Calculated properties

## OH/NH-terminated β-Si3N4(0001) with 6.0 OH nm⁻² and 6.0 NH nm⁻², Zr atom (bonded to 4 Cl, and to O of the surface) of intact adsorbed ZrCl4, surface coverage 0.67 nm⁻²
r²SCAN+rVV10 results
remark: the surface is metastable, as it has a lower form; a bond of the surface opens
shortest bond length Zr-Cl: 2.35 Å
longest bond length Zr-Cl: 2.53 Å
bond length Zr-O (to the surface): 1.98 Å
height above the adsorbate-free surface's top heavy atom: 2.0 Å

## gas-phase protolysis NbH3Cp2 + HI → NbH3CpI + CpH
transition-state theory with Eckart tunneling on PBE0-D3(BJ)//ωB97X-D3(BJ) results
remark: the same calculation in ωB97M-V missed its lab check on rates; one step's saddle wasn't found in DFT
log10 of the rate constant in cm³ molecule⁻¹ s⁻¹ (100 °C, high-pressure limit): -30.9
log10 of the rate constant in cm³ molecule⁻¹ s⁻¹ (200 °C, high-pressure limit): -27.1
log10 of the rate constant in cm³ molecule⁻¹ s⁻¹ (300 °C, high-pressure limit): -24.6
log10 of the rate constant in cm³ molecule⁻¹ s⁻¹ (400 °C, high-pressure limit): -22.9

## wurtzite-phase AlN(0001) layer between two aluminum (111) contacts held at the same potential, 8 cation planes thick, fcc Al strained to fit the film, abrupt single-domain model, polarized from bottom to top, with one N vacancy in the layer of cation plane 2 from the bottom, one per 58 Å², neutral cell
PBEsol on r²SCAN+rVV10 geometries results
remark: not checked against measurements; an electrode reconstructed
vacancy formation energy (relative to N2 at 0 K, uncorrected): 4.97 eV

## molybdenum disulfide (MoS2) in P63/mmc, 2H structure, (0001)[2-1-10] shear strain applied, other strain components free to relax
r²SCAN+rVV10 results
gap between the layers (at 7.9% shear strain): 3.168 Å
gap between the layers (at 8.8% shear strain): 3.179 Å
gap between the layers (at 10.5% shear strain): 3.197 Å

## amorphous form of InGaZnO4, O atom (neighbours Ga at 1.85 Å (which has 4 O), Zn at 1.99 Å (4 O), Zn at 2.00 Å (4 O), In at 2.44 Å (5 O); 1.94 Å from the defect) at an O vacancy (charge +2; the missing O was bonded to 1 In and 2 Zn; nearest metals Zn at 2.0 Å, In at 2.2 Å, Zn at 2.4 Å, Ga at 2.7 Å and Ga at 2.7 Å)
r2SCAN results
remark: such values missed their lab check; a learned potential made the glass
quadrupole coupling C_Q of ¹⁷O: -1.49 MHz
field-gradient asymmetry η: 0.40

## reaction ZrBr2* + H* → ZrBr* + HBr* on Al-terminated D023-ZrAl3(110)
RPBE//rev-vdW-DF2 results
activation barrier from the separately adsorbed reactants: 1.83 eV

## OH-terminated anatase TiO2(001) with 4.7 terminal OH groups per nm², reaction O-H* + Ti(NEt2)4 → O-Ti(NEt2)3* + HNEt2 (first ligand exchange), surface cell area 1.28 nm²
HSE06-D3(BJ)//r²SCAN+rVV10 results
remark: r2SCAN+rVV10 missed its lab check on barriers; a barrierless path may exist; a higher saddle may lie on the way; a lower path may exist; crowded by its periodic images; no saddle was found
activation barrier (from the start of the path): 0.49 eV
overall barrier (largest rise from any state to a later one, desorption included): 0.49 eV

## amorphous form of Ga2O3, Ga atom (with a share of the trapped electrons; neighbours O at 1.95, 1.97 and 1.98 Å; nearest metal Ga at 2.47 Å; 2.58 Å from the defect) at interstitial H (charge -1; as a hydroxyl; nearest metals Ga at 2.4 Å, Ga at 2.4 Å, Ga at 2.6 Å, Ga at 2.6 Å and Ga at 2.6 Å)
r2SCAN results
remark: not checked against measurements; a learned potential made the glass; metals trap two of the electrons; includes a lasting rearrangement of the glass; without the cell's charged background, about 0.2 eV higher per unit of positive charge; with the core hole its sign may differ
initial-state Ga 1s binding-energy shift (relative to its element's mean in the defect-free film): -0.01 eV
initial-state Ga 1s binding-energy shift (relative to the same atom without the defect): -0.17 eV

## amorphous In-Zn mixed oxide with a molar In-to-Zn ratio of 1:2, O atom (bonded to 1 In and 3 Zn; 2.67 Å from the defect) at an O vacancy holding two H (charge 0; as two H on metals; the missing O was bonded to 1 In and 3 Zn; nearest metals Zn at 1.9 Å, Zn at 2.0 Å, In at 2.1 Å, Zn at 2.7 Å and Zn at 2.9 Å)
r2SCAN results
remark: such values missed their lab check; a learned potential made the glass
quadrupole coupling C_Q of ¹⁷O: -2.42 MHz
field-gradient asymmetry η: 0.37

## bare Ir(111) substrate, ordered monolayer of the alcohol C4H10O (R-OH → RO* + ½ H2, R = butyl), 4.49 molecules/nm², 2 per cell
rev-vdW-DF2 results
remark: not checked against measurements; a thicker slab probably binds a little more strongly
reaction energy per molecule (from the uncoated surface and the gas, negative if favourable): -0.29 eV
reaction energy per area (from the uncoated surface and the gas, negative if favourable): -1.3 eV/nm²

## hafnium silicate (HfSiO4) in I41/amd, Si(Hf)-Va(O) associate, charge +1, spin 1/2, about Cs symmetry, nucleus: O with 2 Si at 1.65 to 1.98 Å and 1 Hf at 2.25 Å, 3.98 Å from the atom with the most spin
HSE06 results
remark: this charge is never the stable one
principal ¹⁷O hyperfine value (smallest in size): -5.23 MHz
principal ¹⁷O hyperfine value (middle in size): -5.37 MHz
principal ¹⁷O hyperfine value (largest in size): -8.32 MHz
core-polarization part of the isotropic ¹⁷O hyperfine coupling: 0.53 MHz

## TaTiN2 in I41/amd, Si diffusing by the vacancy mechanism, ordered compound, not a random alloy, X_N–V_N pair (X = migrating atom)
RPBE on r²SCAN geometries results
remark: not checked against measurements; activation energies built on it missed their lab check
migration barrier (within the (001) plane): 2.45 eV
upper bound on the migration barrier (in all three dimensions): 2.50 eV
top of the highest hop in which the guest moves (above the lowest guest-vacancy pair): 2.45 eV

## amorphous Ga-Zn oxide (Ga:Zn = 2:1), Zn atom (with a share of the trapped electrons; neighbours O at 1.99, 2.10 and 2.35 Å; nearest metal Ga at 2.37 Å; 3.24 Å from the defect) at an O vacancy holding one H (charge -1; as H on metal; the missing O was bonded to 2 Ga and 2 Zn; nearest metals Ga at 1.6 Å, Ga at 2.1 Å, Zn at 2.4 Å, Zn at 3.3 Å and Zn at 3.4 Å)
HSE06 on r²SCAN geometries results
remark: such values missed their lab check; a learned potential made the glass; metals trap two of the electrons; includes a lasting rearrangement of the glass
quadrupole coupling C_Q of ⁶⁷Zn: -32.4 MHz
field-gradient asymmetry η: 0.75

## α-Al2O3 in R-3c, C on O's site next to F on O's site, charge +1, spin 1, about C1 symmetry, nucleus: Al with 5 O at 1.85 to 1.99 Å and 1 C at 1.97 Å, 1.97 Å from the atom with the most spin
DD-PBE0 on HSE06 geometries results
remark: the ground state is unsure; the isotropic part lacks core polarization
isotropic ²⁷Al hyperfine coupling a: 12.7 MHz
axial ²⁷Al hyperfine coupling b (A∥ = a + 2b): 4.33 MHz

## atomic Cl adsorbed on Si-terminated CoSi2(111) precovered with 1.8 PF3 per nm², 1.12 nm² cell
RPBE//rev-vdW-DF2 results
remark: the same calculation in rev-vdW-DF2 missed its lab check on clean surfaces
adsorption energy (negative if bound): -2.74 eV
change in adsorption energy from the clean surface (positive if weaker): 0.01 eV

## C in Fd-3m, La on C's site, neutral, 1 unpaired electron
HSE06 (partly with r²SCAN force constants) + T-matrix and Boltzmann transport results
remark: the same calculation in r2SCAN missed its lab check; leaves out scattering by the defect's spin or reorientation; rough, as its electronic state depends on the k-points; the force constants are rough
threshold defect concentration (lowering the lattice thermal conductivity at 300 K by 10%): 9e+17 cm⁻³
threshold defect concentration (lowering the lattice thermal conductivity at 300 K by 50%): 1.2e+19 cm⁻³

## V_Ga near the interface of SiO2 on the polar faces of GaN, in GaN, 1.2 Å from interface 2 (GaN (000-1), N face, against SiO2), 4 N neighbours
HISS results
remark: one site in one model; includes a wider rearrangement of the stack; not converged with the cell's size; the same calculation in HSE06 missed its lab check
transition level above valence band of GaN (+3/+2): 1.20 eV
transition level above valence band of GaN (+2/+1): 1.96 eV
transition level above valence band of GaN (+1/0): 1.79 eV

## amorphous In-Ga-Zn-O (In:Ga:Zn = 5:1:3), O atom (bonded to 3 In and 1 Ga; to 2 In and 1 Ga without the defect; 2.84 Å from the defect) at interstitial H (charge -1; as H on metal; nearest metals Zn at 1.7 Å, In at 1.9 Å, In at 2.7 Å, In at 3.3 Å and Ga at 3.3 Å)
r2SCAN results
remark: such values missed their lab check; a learned potential made the glass; usually not the lowest form at this charge
quadrupole coupling C_Q of ¹⁷O: 4.21 MHz
field-gradient asymmetry η: 0.72

## amorphous SiO2 with 4.1 OH per nm², band of the Si-O stretch of O bonded to Hf and Si (one mode per cell) at the reacting site before the step O-H* + O-Hf(OH)3* → (O)2Hf(OH)2* + H2O (earlier: HfCl4 binds at O-H and loses Cl as HCl, then H2O replaces the grafted group's Cl with OH, releasing HCl (three times)), 1.5 nm² cell
PBEsol results
remark: one small patch, and a learned potential made the glass
mean length of the stretching bonds: 1.588 Å

## [Te(PO4)(OH)5]²⁻ dianion in the aqueous phase, octahedral, singlet, ligand bound by 1 phosphoryl O; ligand, in any protonation state: phosphate
ωB97M-V/SMD//B3LYP-D4 with 12 explicit outer waters results
total intrinsic atomic orbital charge on the outer waters: -0.46 e

## reaction W(CH3)6(g) + 3/4 (CH3)3CNH2(g) → W(cr) + 3 CH3CH2CH3(g) + 3/4 NH3(g)
CCSD(T) with measured sublimation enthalpies results
reaction enthalpy at 298 K: -5.44 eV

## short-circuited Pt/BaTiO3/Pt heterostructure (tetragonal P4mm film, all layers (001)-oriented), 17 cation planes thick, ending in BaO, fcc Pt strained to fit the film, abrupt single-domain model, with Ca in place of all the outermost cations at its top interface, polarized away from the top interface, reached by spontaneous reversal from the opposite polarity, planes counted from the interface that the polarization points away from
r²SCAN+rVV10 results
remark: not checked against measurements
out-of-plane polar cation-anion offset in cation plane 7: 0.14 Å
out-of-plane polar cation-anion offset in cation plane 8: 0.15 Å
out-of-plane polar cation-anion offset in cation plane 9: 0.14 Å
out-of-plane polar cation-anion offset in cation plane 10: 0.15 Å
out-of-plane polar cation-anion offset in cation plane 11: 0.14 Å
out-of-plane polar cation-anion offset in cation plane 12: 0.15 Å

## Mo(110)–amorphous Al2O3–Mo(110) junction with O added at an areal density of 6.2 nm⁻², O atom (bonded to 4 Al at 1.79 to 2.27 Å; 3.5 Å from the defect's centre; 3.5 Å into the amorphous Al2O3 from the electrode's outer plane) at N on O's site (1.0 Å outside the electrode's outer plane) in a stack
LAK ΔSCF on r²SCAN geometries results
remark: atoms' shifts narrowly missed their lab check; one small model of the interface; the stack has a lower, rebuilt form; includes a wider rearrangement of the stack; atoms move off their sites; the oxide's binding energies are probably too high
core-level O 1s binding energy (from the Fermi level, calibrated to one measured line): 532.03 eV

## 4H-SiC(0001) with one OH on every top-layer Si atom, ordered monolayer of the silanetriol C12H25F3O3Si (O-H* + R-Si(OH)3 → O-Si(OH)2R* + H2O, R = 12,12,12-trifluorododecyl), 4.88 molecules/nm², 2 per cell
rev-vdW-DF2 results
remark: on the hexagonally stacked one of this polytype's two terraces; the silanes aren't cross-linked
number of gauche bonds in the tails: 0 per cell
mean number of bonds to the surface: 1 per molecule
mean bond length from the molecule's Si to the surface's O: 1.67 Å

## TaN in P-6m2, interstitial Br, most stable site, Br takes a site of N and pushes that atom out, Br next to 6 N and 6 Ta, host N displaced off the lattice sites, Br taken from Br2 gas
r2SCAN results
remark: not checked against measurements; the small cell strains the interstitial, raising its energy
solution energy (without zero-point energy): 11.79 eV
solution energy (with zero-point energy): 11.84 eV

## HF2⁻ attack on a SiF3-OSiH3 cluster representing SiO2 with Si–O bond rupture in aqueous medium, associative alternative to the lowest reaction path identified, at 1 M etchant with 2 more explicit waters
r²SCAN-D4/SMD//B3LYP-D4 results
remark: this method missed its lab check; rough, as a constrained structure stands in for a saddle
Gibbs energy barrier at 25 °C (largest rise from the reactants or any minimum reached first): 27.4 kJ/mol

## gas-phase exchange reaction between SiH[N(CH3)2]3 and Si2H6 to form SiH2[N(CH3)2]2 + CH3N(CH3)SiH2SiH3
PBE0-D3(BJ)//ωB97X-D3(BJ) results
remark: not checked against measurements
reaction enthalpy at 298 K: 30.4 kJ/mol

## AlH3(N(CH3)3) adsorbed on Al-terminated Al3Ta(110) precovered with 7.2 Cl per nm², 1.4 nm² surface supercell
rev-vdW-DF2 results
remark: the surface itself rearranges; an adsorbed state may be short-lived; the layer has a lower arrangement that the search missed; may include a further rebuilding of the surface
longest Al-H bond length within the adsorbate: 1.81 Å

## amorphous In-Ga-Zn oxide (In:Ga:Zn = 2:1:1), In atom (bonded to 5 O; 3.22 Å from the defect) at an O vacancy holding one H (charge -1; as H on metal; the missing O was bonded to 1 In, 2 Ga and 1 Zn; nearest metals Ga at 1.6 Å, Ga at 1.6 Å, Zn at 2.1 Å, In at 2.1 Å and In at 3.7 Å)
HSE06 on r²SCAN geometries results
remark: such values missed their lab check, which had only other elements; a learned potential made the glass; it may ionize in a larger cell; metals trap two of the electrons, and in HSE06 such forms are almost never as stable as charge +1
quadrupole coupling C_Q of ¹¹⁵In: -167 MHz

## the reaction SiH3CH3* → CH3* + SiH3* on Ni/Si-terminated NiSi(111) precovered with 1.9 dmap per nm², 1.54 nm² cell, dmap: 1-dimethylamino-2-propoxide
harmonic transition-state theory on r²SCAN+rVV10//rev-vdW-DF2 results
remark: the same calculation in rev-vdW-DF2 missed its lab check on clean surfaces' barriers; an adsorbed state may be short-lived; the layer has a lower arrangement that the search missed; a lower path, on which other bonds change too, may exist
log10 of the forward rate constant in s⁻¹ (200 °C): -5.1
log10 of the forward rate constant in s⁻¹ (300 °C): -2.2
log10 of the forward rate constant in s⁻¹ (400 °C): -0.2

## hydrogenated amorphous silicon carbide (a-SiC:H, 42 at.% H, Si40C44H60 cell), reaction Si-H + H2S → Si-SH + H2 of one molecule with one Si-H bond, at one 1.5 Å Si–H bond selected for a low transition-state energy, attacked Si coordinated by 1 H and 3 C, leaving H by 1 Si
transition-state theory on r²SCAN+rVV10 results
remark: not checked against measurements; the glass is a bond-switching model; no tunnelling or back reaction
log10 of the prefactor in s⁻¹ (including the zero-point term, 900 °C): 13.1

## rock salt Al0.67Sc0.33N with As on 2.08% of the anion sites, fully relaxed, single Al32Sc16N47As SQS
r2SCAN results
remark: not checked against measurements
lattice constant a: 4.252 Å